DFT results

Within HSE06 on r2SCAN geometries, a Zn atom (bonded to 4 O at 1.92 to 2.32 Å) in amorphous In-Ga-Zn-O (In:Ga:Zn = 2:1:3) (defect-free, quenched sample 6) (remark: such values missed their lab check; a learned potential made the glass) is found to have a quadrupole coupling C_Q of ⁶⁷Zn of 33.8 MHz.
A silicon–gallium defect pair (Si_Al–Ga_Al) in 2H-AlN (charge -1, Cs symmetry, atom: the defect's Si, with 4 N as neighbours) was studied in DFT-r2SCAN, where its single-atom (Einstein) wavenumber (stiffest axis, with all other atoms held) equals 629 cm-1, its single-atom (Einstein) wavenumber (middle axis, with all other atoms held) equals 553 cm-1 and its single-atom (Einstein) wavenumber (softest axis, with all other atoms held) equals 520 cm-1.
a single arsenic vacancy near the interface of fully strained In0.5Ga0.5As on (001)-oriented InP (3.7 Å into the In0.5Ga0.5As from interface 1, at a site bonded to 2 Ga + 2 In) was studied in DFT-HSE06 (remark: one site in one model; a metastable level; this method missed its lab check), where its vertical level above valence band of In0.5Ga0.5As (charge +3 to +2) equals 0.55 eV, its relaxation energy after the vertical transition (charge +3 to +2) equals 0.50 eV and its mass-weighted displacement ΔQ between the charge states (+3/+2) equals 10.0 amu^½ Å.
Within DFT-r2SCAN, a periodically ordered alloy containing 1 Be_Ge per 16 Ge lattice sites in Ge (Fd-3m) (neutral Ge15Be cell of symmetry F-43m, in shear on (111) along [11-2], other stresses relaxed) is found to have a strain energy (at 42% shear strain) of 277.3 meV/atom.
Within optB88-vdW//rev-vdW-DF2, SiH3Cl adsorbed on Si-terminated IrSi(011) (b < a < c) precovered with 8.9 Cl nm⁻² (1.57 nm² cell) (remark: the same calculation in rev-vdW-DF2 missed its lab check on clean surfaces; an adsorbed state may be short-lived) is found to have a change in adsorption energy from the clean surface (positive if weaker) of 0.09 eV.
Pt_2 on clean rutile TiO2(110) (lowest form found, unreacted with the surface) was studied in DFT-PBEsol (remark: the same calculation in r2SCAN+rVV10 missed its lab check; depends on the slab's thickness), where its binding energy per atom against isolated adatoms (positive if bound) equals 0.84 eV, its energy to detach one atom as an isolated adatom equals 1.69 eV and its energy per atom relative to the bulk metal equals 2.86 eV.
Within rev-vdW-DF2, CHCHN* on Co/Si-terminated CoSi2(110) (remark: this method missed its lab check) is found to have a formation energy (against CH4(g), NH3(g) and H2(g)) of 1.89 eV.
Within r2SCAN on r2SCAN+rVV10 geometries, a Si atom (in C4H13N2Si; bonded to H and 2 N, and to O of the surface) of reacted SiH(NMe2)3 (split into C4H13N2Si (on Hf and O) and C2H6N (on Hf)) on bare, unpassivated (001) surface of the monoclinic polymorph of HfO2 (coverage 0.95 per nm²) (remark: the surface is metastable, as it has a lower form; other products may be lower) is found to have a Bader charge of Si (ground state) of 3.00 e, a Bader charge of Si (with the core hole, counting its charge) of 2.79 e and an adsorbate's gain of Bader electrons with the core hole (which overstates the charge transfer) of 0.30.
Within r2SCAN on HSE06 geometries, a zirconium–calcium defect pair (Zr_Al–Ca_Al) in corundum (Al2O3) (charge -1, spin 1/2, about C3 symmetry, nucleus: O with 2 Al at 1.81 to 1.82 Å, 1 Zr at 2.14 Å and 1 Ca at 2.29 Å, 2.14 Å from the atom with the most spin, mean of 3 alike) (remark: in a test radical the isotropic part was over 25% off the all-electron value) is found to have an isotropic ¹⁷O hyperfine coupling a of -4.86 MHz and an axial ¹⁷O hyperfine coupling b (A∥ = a + 2b) of -3.15 MHz.
Within DFT-PBEsol, the band of the C-H stretch of CH bonded to two C and Ru (5 modes per cell) at the reacting site before the step O-Ru(C5H5)* + H2O + H2O → O-Ru(OH)* + CpH + H2O (earlier: RuCp2 binds at O-H and loses Cp as CpH) on α-cristobalite SiO2(101) with 4.9 single silanols per nm² (1.6 nm² cell) (remark: not checked against measurements; rough, from few k-points) is found to have an infrared intensity (per cell, summed over both in-plane directions) of 13 km/mol.
Within DFT-r2SCAN, (101) cleavage of tetragonal IrO2 (P4_2/mnm) (rutile-type structure) (remark: this method missed its lab check; leaves out plastic flow and lattice trapping) is found to have a Griffith mode-I fracture toughness (lowest over the crack front's directions) of 1.20 MPa m^0.5 and a Griffith mode-I fracture toughness (highest over the crack front's directions) of 1.24 MPa m^0.5.
Within PBEsol ΔSCF on HSE06 geometries, an O atom (bonded to 2 Si at 1.62 to 1.68 Å with an angle of 116°; 3.0 Å from the defect's centre; 0.4 Å into the amorphous SiO2 from the interface) at a Ge dangling bond (backed by two Si and one Ge) (charge 0; spin moment 1 μB; 1.4 Å into the Si0.75Ge0.25 from the interface) in a stack of SiO2 on relaxed Si0.75Ge0.25(001) (remark: atoms' shifts narrowly missed their lab check; one small model of the interface; the alloy is an ordered stand-in) is found to have an initial-state part of the O 1s shift (relative to the mean line inside the amorphous SiO2 without the defect) of -0.13 eV and a final-state (screening) part of the O 1s shift (relative to the mean line inside the amorphous SiO2 without the defect) of -1.26 eV.
an In vacancy close to the interface between Al2O3 and the In-terminated InP(001) surface (0.2 Å into the InP from interface 1, the upper cation-terminated (001) face of InP against Al2O3, at a site bonded to 3 O + 2 P) was studied in DFT-HSE06 (remark: one site in one model; one charge is only metastable; the defect moves or rebonds away from this site; includes a wider rearrangement of the stack; this method missed its lab check), where its transition level above valence band of InP (+3/+2) equals 1.67 eV, its transition level below conduction band of InP (+3/+2) equals -0.34 eV, its transition level above valence band of amorphous Al2O3 (+3/+2) equals 3.38 eV, its transition level below conduction band of amorphous Al2O3 (+3/+2) equals 2.06 eV, its transition level above valence band of InP (+1/0) equals 3.26 eV and its transition level below conduction band of InP (+1/0) equals -1.94 eV.
Within HISS, an O vacancy with added F near the interface of amorphous SiO2 on amorphous InGaZnO4 (5.6 Å into the amorphous SiO2 from interface 1) (remark: one site in one model; a lower state of another sort isn't counted; not checked against measurements) is found to have a binding energy (positive if bound) relative to a free F atom (Fermi level at the VBM of amorphous InGaZnO4) of 3.11 eV, a binding energy (positive if bound) relative to a free F atom (Fermi level at mid-gap of amorphous InGaZnO4) of 4.89 eV and a binding energy (positive if bound) relative to a free F atom (Fermi level at the CBM of amorphous InGaZnO4) of 6.67 eV.
Within PBEsol (partly with r2SCAN force constants) + T-matrix, a niobium-on-gallium substitution (Nb_Ga) in α-GaN (charge +1, 1 unpaired electron) (remark: not checked against measurements; the defect's scattering is probably a little low; a charged defect's resonance can depend on the cell's size; leaves out scattering by the defect's spin or reorientation; from a small supercell, whose images affect the defect strongly; sensitive to a small gap between the defect's levels) is found to have a lowest resonant phonon-scattering frequency (sharp or broad, from the scattering phase shifts) of 2.4 THz.
An O atom (bonded to 1 Ga and 2 Zn; to 1 Ga and 3 Zn without the defect; 2.84 Å from the defect) at interstitial H (charge +1; as a hydroxyl; nearest metals Zn at 2.3 Å, Zn at 2.6 Å, In at 2.7 Å, Ga at 2.7 Å and Zn at 2.7 Å) in amorphous InGaZnO4 (cooled at 270 K/ps) was studied in HSE06 on r2SCAN geometries (remark: such values missed their lab check; a learned potential made the glass), where its quadrupole coupling C_Q of ¹⁷O equals -4.50 MHz.
Within harmonic transition-state theory on rev-vdW-DF2, *Ni(CO)4 decomposition to *Ni(CO)3 + *CO over the Si-terminated (111) facet of NiSi2 already covered by 5.2 H adatoms per nm² (1.15 nm² cell) (remark: this method missed its lab check on clean surfaces' barriers; an adsorbed state may be short-lived; may be too fast, as any rise to the separated fragments isn't counted) is found to have a log10 of the forward rate constant in s⁻¹ (200 °C) of 8.0, a log10 of the forward rate constant in s⁻¹ (300 °C) of 8.7 and a log10 of the forward rate constant in s⁻¹ (400 °C) of 9.1.
Vanadium (V, which isn't a vacancy) on Zn's site in wurtzite ZnO (P63mc) (charge +1, spin 1, about C3v symmetry, nucleus: O with 4 Zn at 1.96 to 1.98 Å, 3.8 Å from the atom with the most spin, mean of 6 alike) was studied in PBEsol on HSE06 geometries, where its isotropic ¹⁷O hyperfine coupling a equals -2.49 MHz, its axial ¹⁷O hyperfine coupling b (A∥ = a + 2b) equals -0.11 MHz, its quadrupole coupling eQVzz/h of ¹⁷O equals -0.14 MHz and its net spin on the atom (in its Voronoi cell) equals 0.002 electrons.
Within r2SCAN+rVV10, polar orthorhombic (Pca21) Hf0.5Zr0.5O2 with Ba on 6.25% of the cation sites and compensating vacancies on 3.12% of the O sites (clamped to the polar phase's (111) plane at 0% biaxial strain, in its own lowest orientation, one quasi-random Hf15Zr15Ba2O62 cell) (remark: not checked against measurements) is found to have an energy relative to the polar Pca21 film of 0.0 meV per formula unit.
Within LAK on r2SCAN geometries, a Zn atom (bonded to 3 O; to 4 O without the defect; 2.39 Å from the defect) at an O vacancy (charge +2; the missing O was bonded to 1 In and 2 Zn; nearest metals Zn at 2.0 Å, In at 2.1 Å, Zn at 2.4 Å, Zn at 3.4 Å and Zn at 3.4 Å) in amorphous In-Zn oxide (In:Zn = 1:1) (remark: such values missed their lab check; a learned potential made the glass; includes a lasting rearrangement of the glass) is found to have a quadrupole coupling C_Q of ⁶⁷Zn of 57.5 MHz.
Within TASK on r2SCAN geometries, Sb-doped Si3Ge (P-4m2, 1.56% of Ge sites substituted, 1.9×10²⁰ cm⁻³) (ordered alloy, periodic array of neutral dopants, at the undoped r2SCAN lattice, no spin-orbit coupling) (remark: the same calculation in HSE06 missed its lab check; the sampled k-points may miss some valleys) is found to have an optical effective mass (undoped host with as many electrons in jellium) of 0.445 m_e and a unscreened plasma energy (undoped host with as many electrons in jellium) of 0.764 eV.
Within r2SCAN+rVV10, the band of the C-H stretch of CH bonded to two C and Ru (the higher in wavenumber of 2 such; 6 modes per cell) at the reacting site after the step Ru(EtCp)2 → C14H17Ru* + H* (Ru(EtCp)2 dissociates at a C-H bond of an ethyl's CH3) on bare Ir(111) (1.0 nm² cell) (remark: the product may have lower forms) is found to have a mean length of the stretching bonds of 1.081 Å and a Cartesian force constant between the bond's two atoms (along the bond) of 33.7 eV/Å².
Within HSEsol, a gallium–carbon defect pair (Ga_As–C_As) in zinc-blende GaAs (in its lowest form at each charge) (remark: the spin is unsure) is found to have a relaxation volume (charge -1, Fermi level at the valence band top) of -19.7 Å³, a relaxation volume (charge -1, Fermi level at the conduction band bottom) of -37.4 Å³, a slope of the formation energy with tensile biaxial strain in the (001) plane (charge -1, Fermi level at the valence band top, minimum over orientations) of 56 meV/%, a slope of the formation energy with tensile biaxial strain in the (001) plane (charge -1, Fermi level at the valence band top, maximum over orientations) of 132 meV/%, a slope of the formation energy with tensile strain under uniaxial stress along [110] (charge -1, Fermi level at the valence band top, minimum over orientations) of 26 meV/% and a slope of the formation energy with tensile strain under uniaxial stress along [110] (charge -1, Fermi level at the valence band top, maximum over orientations) of 104 meV/%.
Within ωB97M-V/SMD//B3LYP-D4, the aqueous HO2⁻ etch step that breaks the Ti-O bond of the TiO2 model cluster Ti(OH)3-OTi(OH)3 but not the etchant's O-O bond (3 further explicit waters, etchant at 1 mol/L, a path on which the metal first binds the new group) (remark: this method missed its lab check; includes the metal's uptake of water; the metal may hold too few waters; forms with a further bridge, which can be much lower, were left out) is found to have a Gibbs energy of the fourth transition state relative to the separated reactants (Ti-O breaks, 25 °C) of -40.7 kJ/mol and a Gibbs energy of the product complex relative to the separated reactants (25 °C) of -48.9 kJ/mol.